DFT results

Within r2SCAN, the (100) surface of LaCoSi3 (space group I4mm) (ending in LaCoSi3 over LaCoSi3) is found to have a tensile surface stress averaged over directions of 2.1 N/m.

A disordered solid solution of Ba(YxLa1−x)2PdO5 (x = 0.25) (space group P4/mbm, no. 127) was studied in HSE06, where its gaps to the conduction edge at other points (near k = (0.18, 0.18, 0.42)) equals 4.23 eV, its gaps to the conduction edge at other points (near k = (0.32, 0.25, 0.5)) equals 4.26 eV, its gaps to the conduction edge at other points (A) equals 4.30 eV, its gaps to the conduction edge at other points (Γ) equals 4.38 eV and its gaps to the conduction edge at other points (M) equals 4.42 eV.